Simulation summary

optB88-vdW//rev-vdW-DF2 run on elementary step POF3* + * → PF3* + O* on Ru(0001) (remark: the same calculation in rev-vdW-DF2 missed its lab check) finished: barrier height from the adsorbed reactant to the transition state = 0.00 eV, transition-state energy referenced to the vapour-phase reactant = -0.95 eV
r²SCAN+rVV10//rev-vdW-DF2 run on decomposition of adsorbed HCOOH to adsorbed HCO and adsorbed OH on Mo(110) with 8.9 preadsorbed Cl atoms per nm², lateral cell area: 1.12 nm² (remark: the same calculation in rev-vdW-DF2 missed its lab check on clean surfaces' barriers; the layer rearranges into a higher form than its reference, and a lower one may exist) finished: barrier height from the adsorbed reactant to the transition state = 0.72 eV, Ea of the reverse step, with the products adsorbed apart as the reference = 1.79 eV, transition-state energy referenced to the vapour-phase reactant = 0.43 eV